First-principles data

Ba3Hf2O7 (I4/mmm), holes / r2SCAN + SOC / maximum S²σ/τ at room temperature 24 ×10¹⁰ W/(m K² s) / maximum S²σ/τ at 600 K 35 ×10¹⁰ W/(m K² s) / maximum S²σ/τ at 900 K 39 ×10¹⁰ W/(m K² s)
Mn₂TiS₆ (manganese titanium sulfide) (P3̄m1) / r2SCAN+rVV10 (remark: has imaginary modes) / most imaginary phonon frequency -33 cm^-1
K2CdP2O7 (C2/c), electrons / HSE06 + SOC / S (600 K, doping 1e+18 cm⁻³) -497 μV K⁻¹ / S (600 K, doping 1e+19 cm⁻³) -302 μV K⁻¹ / S (600 K, doping 1e+20 cm⁻³) -127 μV K⁻¹
ordered AgSn₀.₅Si₀.₅S₂ (Pmn2₁) / r2SCAN / maximum longitudinal piezoelectric stress coefficient 0.45 C/m2 / absolute hydrostatic piezoelectric constant d_h 2.3 pC/N / largest electromechanical coupling k_t² 2.6 % / maximum e_31,f of a clamped film 0.51 C/m2 / maximum harvesting FOM (e_31,f)²/(ε_0ε_r) 2.9 GPa
Sr2CaAsN (Imma) / r2SCAN+rVV10 (remark: has imaginary modes) / most imaginary phonon frequency -44 cm^-1 / maximum phonon wavenumber 464 cm^-1 / highest longitudinal-optic mode frequency at the Brillouin zone centre 446 cm^-1
monoclinic SrAl₂O₄ / r2SCAN / main Raman peak position 464 cm^-1 / percentage of the total Raman spectral area in the strongest line 42 / scattering efficiency of the strongest Raman-active phonon 26 ×10⁻⁹ per cm per sr / total Raman efficiency S_tot 62 ×10⁻⁹ per cm per sr / average electronic dielectric constant 2.75
γ-Sr₂GeSe₄ / r2SCAN and r2SCAN+rVV10 (remark: signs depend on the cell's orientation) / optical-phonon contribution to the Pockels tensor element r42 0.20 pm/V / optical-phonon contribution to the Pockels tensor element r23 -0.03 pm/V / optical-phonon contribution to the Pockels tensor element r51 -0.15 pm/V / optical-phonon contribution to the Pockels tensor element r13 -0.03 pm/V / optical-phonon contribution to the Pockels tensor element r33 1.15 pm/V
La₃MgAlSe₇ (lanthanum magnesium aluminum selenide) (P6₃) / r2SCAN+rVV10 / maximum phonon wavenumber 400 cm^-1 / highest longitudinal-optic mode frequency at the Brillouin zone centre 398 cm^-1 / phonon band center 151 cm^-1 / Θ_D from the first moment of the phonon DOS 289 K / largest phonon DOS gap 48 cm^-1 / ZPE 28.1 meV atom⁻¹
Ba₅Al₃F₁₉ (barium aluminum fluoride) (I4/m) / r2SCAN (remark: has imaginary modes) / ion-clamped dielectric constant 2.24 / index of refraction 1.50 / birefringence Δn 0.005 / reflectance in the transparent region below the gap 0.040 / high-frequency polarizability α_∞ 27.8 Å³ per formula unit / highest polar LO phonon frequency 701 cm^-1
K3SbSe4 (R3c), holes / r2SCAN + SOC / S (900 K, doping 1e+18 cm⁻³) 741 μV K⁻¹ / S (900 K, doping 1e+19 cm⁻³) 543 μV K⁻¹ / S (900 K, doping 1e+20 cm⁻³) 346 μV K⁻¹ / S (900 K, doping 1e+21 cm⁻³) 159 μV K⁻¹
YbI₂ (ytterbium iodide) (P3̄m1) / r2SCAN and r2SCAN+rVV10 / ion-clamped dielectric constant 4.64 / ionic contribution to the dielectric constant 1.91 / index of refraction 2.15 / birefringence Δn 0.314 / reflectance in the transparent region below the gap 0.134 / high-frequency polarizability α_∞ 15.3 Å³ per formula unit
TaO₂ (tantalum oxide) (Pbca) / r2SCAN + SOC (remark: The undoped crystal's own electrons and holes change the coefficient by 10 μV/K or more up to 10²¹ per cm³ at 300 K, up to 10²¹ at 600 K and up to 10²¹ at 900 K, and the second set's often at heavier doping and lower temperature too. Those values, of which some even have their sign reversed, hang on the overlap, and on giving electrons and holes the same relaxation time. r2SCAN can close a real gap. HSE06 gives these bands a gap of 0.45 eV) / intrinsic carrier concentration at room temperature 5.3e+19 per cm³ / intrinsic carrier concentration at 600 K 1.6e+20 per cm³ / intrinsic carrier concentration at 900 K 2.9e+20 per cm³